With vdW-DF2, we obtain for CoCp(CO)2 adsorbed on bare RuAl(110) (coverage 1.00 per nm², intact) a shortest bond from adsorbate C to surface Ru of 2.00 Å. Calculations on CH3C(O)CHC(CH2)O adsorbed on the Ru(10-11) surface with rev-vdW-DF2 yield a shortest bond from adsorbate C to surface Ru of 2.14 Å, a shortest bond from adsorbate O to surface Ru of 2.10 Å, a longest C-C bond length within the adsorbate of 1.51 Å and a longest C-O bond length within the adsorbate of 1.37 Å. Calculations on adsorbed cyclo[C(CH2CH3)CH2CH2CH2CH] on the Ru/Si-terminated CsCl-type RuSi(110) surface with rev-vdW-DF2 yield a shortest bond from adsorbate C to surface Ru of 2.36 Å and a longest C-C bond length within the adsorbate of 1.53 Å.